Computed values

A Be dopant on an Al site (Be_{Al}) in Al2SrSe4 (Cccm, #66) was studied in r2SCAN+rVV10, against HSE06's band edges, where its dopant acceptor level above the VBM equals 1.00 eV and its energy separation between the deepest defect level and the nearest band edge equals 1.00 eV. A Mg dopant on an Al site (Mg_{Al}) in Al2BeSe4 (I-4, #82) was studied in r2SCAN+rVV10, against HSE06's band edges, where its dopant acceptor level above the VBM equals 0.71 eV and its energy separation between the deepest defect level and the nearest band edge equals 0.71 eV.